| compound | space group | system | functional | remark | electron affinity (EA) [eV] | measured |
|---|---|---|---|---|---|---|
| sillenite Bi12TiO20 | - | (100) surface plane, terminated by 2 O over 4 Bi, from the bulk band edges | hybrid DFT (HSE06) | - | 2.56 | - |
| hexagonal Na3P | P63/mmc | (0001) surface, ending in Na over NaP, from the bulk band edges | DFT (r2SCAN) | - | 1.76 | - |
| CrO2F2 | P21/c | (001) surface plane, terminated by F over O, from the bulk band edges | hybrid DFT (HSE06) | - | 6.03 | - |
| Nd3MnAlS7 | P63 | (10-10) surface plane, terminated by half a layer of Mn over 2 S, from the bulk band edges | hybrid DFT (HSE06) | 4f levels left out | 2.57 | - |
| WSi2O6 | C2/c | (110) surface, ending in O over WO, from the bulk band edges | hybrid DFT (HSE06) | - | 3.49 | - |
| ordered Mg0.125Zn0.875O | Cm | (001) surface plane, terminated by Zn2O2 over MgZnO2, from the bulk band edges | hybrid DFT (HSE06) | - | 4.30 | - |
| Sb2Se3 | C2/m | (100) surface, ending in Se over Sb, from the bulk band edges | r2SCAN+rVV10 | - | 4.57 | Sb2Se3 (Pnma): electron affinity 4.15 eV |
| Li7NbO6 | R3 | (0001) surface, ending in 3 Li over 3 O and Nb, from the bulk band edges | hybrid DFT (HSE06) | - | -0.06 | - |
| Cu2Al2TeSe3 | C2 | (110) surface, ending in Se over Al, from the bulk band edges | DFT (r2SCAN) | - | 3.82 | - |
| Bi(TeO3)I | P21/c | (210) surface plane, terminated by TeO (out of BiTeO2) over half a layer of O, Te, half a layer of I, O, half a layer of O, half a layer of I, half a layer of O, BiO (out of BiTeO2) and Bi, from the bulk band edges | r2SCAN+rVV10 | - | 3.35 | - |
| ordered CdSnAs1.5P0.5 | C2 | (100) surface plane, terminated by half a layer of As over CdSn, from the bulk band edges | r2SCAN+rVV10 | - | 4.91 | - |
| C40 MoSi2 | - | (10-11) surface plane, terminated by Si over MoSi, from the bulk band edges | DFT (r2SCAN) | - | 4.25 | - |
| Ta2O5 | Pmmn | (100) surface plane, terminated by Ta2O5 over Ta2O5, from the bulk band edges | DFT (r2SCAN) | - | 4.09 | Ta2O5 (phase not stated): electron affinity 3.3 eV |
| BiAsSe3 | R3m | (0001) surface plane, terminated by Se over Bi, from the bulk band edges | hybrid DFT (HSE06) | - | 4.99 | - |
| NaFeF3 | Cmcm | (130) surface plane, terminated by NaF over 2 F, from the bulk band edges | r2SCAN+U | - | 1.04 | - |
| YAgSn2Se4 | P2/m | (100) surface plane, terminated by half a layer of AgSn over 2 Se, from the bulk band edges | hybrid DFT (HSE06) | - | 3.12 | - |